Computed values

Crystal & Space group & Method & Mean F NN distance [Å] & Mean Cl NN distance [Å] \\
\hline
AlCaCl2F4In & C2 & r2SCAN meta-GGA & 1.786 & 2.418 \\
Cl5FKPdRb2 & Cm & r2SCAN meta-GGA & 2.004 & 2.435 \\
CaInAlCl4F2 & C2 & r2SCAN meta-GGA & 1.761 & 2.372 \\
Na2SnCl4F2 & C2/m & r2SCAN meta-GGA & 2.017 & 2.426 \\